{"formula": "SrCaYAgSe₄", "sg": "P2/m, #10", "xc": "r2SCAN meta-GGA", "directional harmonic mean hole mass ⟨1/m_h*⟩⁻¹ [m₀]": 0.591, "Γ-point frequency of the computational cell's topmost phonon branch [cm⁻¹]": 229.2, "enthalpy of mixing ΔH_mix from the P2/m end members Ca₂YAgSe₄ and Sr₂YAgSe₄ [meV atom⁻¹]": -11.48}
{"formula": "WMoTeS₂Se", "sg": "Pm, #6", "xc": "r²SCAN+rVV10", "directional harmonic mean hole mass ⟨1/m_h*⟩⁻¹ [m₀]": 1.065, "Γ-point frequency of the computational cell's topmost phonon branch [cm⁻¹]": 413.0, "enthalpy of mixing ΔH_mix from the R3m end members WMoS₃Se and WMoTe₃Se [meV atom⁻¹]": 6.644}
{"formula": "RbIF6", "sg": "R-3m", "xc": "GGA-PBEsol", "directional harmonic mean hole mass ⟨1/m_h*⟩⁻¹ [m₀]": 4.141, "Voigt–Reuss–Hill shear modulus [GPa]": 5.75, "aggregate Young's modulus Y (VRH) [GPa]": 15.03, "stiffness matrix element C11 [GPa]": 24.49, "stiffness matrix element C12 [GPa]": 12.54}
{"formula": "Hf2N2Se", "sg": "Immm", "xc": "TASK", "directional harmonic mean hole mass ⟨1/m_h*⟩⁻¹ [m₀]": 0.542}
{"formula": "LiCuGa₂Se₂S₂", "sg": "C2, #5", "xc": "GGA-PBEsol", "directional harmonic mean hole mass ⟨1/m_h*⟩⁻¹ [m₀]": 0.410, "Voigt–Reuss–Hill shear modulus [GPa]": 26.28, "aggregate Young's modulus Y (VRH) [GPa]": 68.67, "Γ-point frequency of the computational cell's topmost phonon branch [cm⁻¹]": 410.9, "enthalpy of mixing ΔH_mix from the I4̄ end members LiCuGa₂Se₄ and LiCuGa₂S₄ [meV atom⁻¹]": 4.490, "VRH Poisson's ratio": 0.306}
{"formula": "SrCaMgAsSb", "sg": "Cmc2₁, #36", "xc": "r2SCAN meta-GGA", "remark": "doubtful: two programs disagree under PBEsol", "directional harmonic mean hole mass ⟨1/m_h*⟩⁻¹ [m₀]": 0.693}
{"formula": "Na2YBiTe4", "sg": "P2/m", "xc": "mBJ", "directional harmonic mean hole mass ⟨1/m_h*⟩⁻¹ [m₀]": 0.453}
{"formula": "Ag₂ZnGeSe₃S", "sg": "Cm, #8", "xc": "r2SCAN meta-GGA", "directional harmonic mean hole mass ⟨1/m_h*⟩⁻¹ [m₀]": 0.198, "Γ-point frequency of the computational cell's topmost phonon branch [cm⁻¹]": 342.6, "enthalpy of mixing ΔH_mix from the I4̄2m end members Ag₂ZnGeS₄ and Ag₂ZnGeSe₄ [meV atom⁻¹]": 2.042}
{"formula": "CaSrSTe", "sg": "R3m, #160", "xc": "optPBE-vdW", "directional harmonic mean hole mass ⟨1/m_h*⟩⁻¹ [m₀]": 0.433}
{"formula": "AuInS₂", "sg": "R3̄m, #166", "xc": "DFT-LDA", "remark": "doubtful", "directional harmonic mean hole mass ⟨1/m_h*⟩⁻¹ [m₀]": 0.577}
{"formula": "Mg₂ZnCdTe₄", "sg": "I4̄, #82", "xc": "r²SCAN+D3(BJ)", "directional harmonic mean hole mass ⟨1/m_h*⟩⁻¹ [m₀]": 0.347}
{"formula": "Ga4SeS3Te2", "sg": "Cm", "xc": "r2SCAN meta-GGA", "remark": "doubtful", "directional harmonic mean hole mass ⟨1/m_h*⟩⁻¹ [m₀]": 0.631}
{"formula": "InGaAl₆N₈", "sg": "P3m1, #156", "xc": "r²SCAN+SOC", "directional harmonic mean hole mass ⟨1/m_h*⟩⁻¹ [m₀]": 0.818}
{"formula": "Zn₃Ga₃Sb₂AsS₃", "sg": "Cm, #8", "xc": "SCAN+rVV10", "directional harmonic mean hole mass ⟨1/m_h*⟩⁻¹ [m₀]": 0.141}
{"formula": "InAlMo₂O₈", "sg": "P3̄m1, #164", "xc": "GGA-PBEsol", "remark": "doubtful", "directional harmonic mean hole mass ⟨1/m_h*⟩⁻¹ [m₀]": 2.662}
{"formula": "LaNbSe4", "sg": "I41/a", "xc": "r²SCAN+D3(BJ)", "directional harmonic mean hole mass ⟨1/m_h*⟩⁻¹ [m₀]": 0.946}
{"formula": "Cs₂ZnSnTe₄", "sg": "I4̄2m, #121", "xc": "r2SCAN meta-GGA", "directional harmonic mean hole mass ⟨1/m_h*⟩⁻¹ [m₀]": 0.569}
{"formula": "Po₃TeCl₄", "sg": "Cm, #8", "xc": "optPBE-vdW", "directional harmonic mean hole mass ⟨1/m_h*⟩⁻¹ [m₀]": 1.283, "Voigt–Reuss–Hill shear modulus [GPa]": 8.64, "aggregate Young's modulus Y (VRH) [GPa]": 21.72, "Γ-point frequency of the computational cell's topmost phonon branch [cm⁻¹]": 252.1, "enthalpy of mixing ΔH_mix from the C2/m end members PoCl and TeCl [meV atom⁻¹]": -3.655, "VRH Poisson's ratio": 0.257}
{"formula": "SrCuBiTe₃", "sg": "P2₁/m, #11", "xc": "r2SCAN meta-GGA", "remark": "doubtful", "directional harmonic mean hole mass ⟨1/m_h*⟩⁻¹ [m₀]": 0.824}
{"formula": "ZrGeS3Se", "sg": "Cmc21", "xc": "r²SCAN+D3(BJ)", "directional harmonic mean hole mass ⟨1/m_h*⟩⁻¹ [m₀]": 0.523}
{"formula": "BeZnGe₂N₄", "sg": "I4̄, #82", "xc": "GGA-PBEsol", "directional harmonic mean hole mass ⟨1/m_h*⟩⁻¹ [m₀]": 0.499, "Voigt–Reuss–Hill shear modulus [GPa]": 118.0, "aggregate Young's modulus Y (VRH) [GPa]": 293.6, "stiffness matrix element C11 [GPa]": 283.0, "stiffness matrix element C12 [GPa]": 136.5}
{"formula": "RbMgSb", "sg": "P4/nmm, #129", "xc": "TASK", "remark": "doubtful", "directional harmonic mean hole mass ⟨1/m_h*⟩⁻¹ [m₀]": 0.602}
{"formula": "BaRhO₆I", "sg": "P312, #149", "xc": "r²SCAN+D3(BJ)", "directional harmonic mean hole mass ⟨1/m_h*⟩⁻¹ [m₀]": 4.050}
{"formula": "Al₆P₅As", "sg": "P4̄m2, #115", "xc": "rSCAN", "directional harmonic mean hole mass ⟨1/m_h*⟩⁻¹ [m₀]": 0.383}
{"formula": "KScS₂", "sg": "P3̄m1, #164", "xc": "BEEF-vdW", "directional harmonic mean hole mass ⟨1/m_h*⟩⁻¹ [m₀]": 0.543, "Voigt–Reuss–Hill shear modulus [GPa]": 28.86, "aggregate Young's modulus Y (VRH) [GPa]": 71.85, "stiffness matrix element C11 [GPa]": 93.25, "stiffness matrix element C12 [GPa]": 29.01}
{"formula": "LiTlZrF₆", "sg": "P312, #149", "xc": "r²SCAN+rVV10", "directional harmonic mean hole mass ⟨1/m_h*⟩⁻¹ [m₀]": 1.502}
{"formula": "ordered Ba₀.₅Ca₀.₅As", "sg": "P6̄m2, #187", "xc": "mBJ", "directional harmonic mean hole mass ⟨1/m_h*⟩⁻¹ [m₀]": 0.826}
{"formula": "InGa₅AlAs₇", "sg": "R3m, #160", "xc": "r2SCAN meta-GGA", "directional harmonic mean hole mass ⟨1/m_h*⟩⁻¹ [m₀]": 0.181}
{"formula": "ScGaAlN₃", "sg": "I4mm, #107", "xc": "r2SCAN meta-GGA", "directional harmonic mean hole mass ⟨1/m_h*⟩⁻¹ [m₀]": 0.361}
{"formula": "Cd₄ZnSTe₄", "sg": "R3m, #160", "xc": "DFT-LDA", "remark": "doubtful: the gap is so narrow that the bands may be inverted", "directional harmonic mean hole mass ⟨1/m_h*⟩⁻¹ [m₀]": 0.125}
{"formula": "IrInS", "sg": "Pmn2₁, #31", "xc": "TASK", "directional harmonic mean hole mass ⟨1/m_h*⟩⁻¹ [m₀]": 0.541}
{"formula": "K₂Mg₃GeP₄", "sg": "C222, #21", "xc": "GGA-PBEsol", "remark": "doubtful", "directional harmonic mean hole mass ⟨1/m_h*⟩⁻¹ [m₀]": 0.711}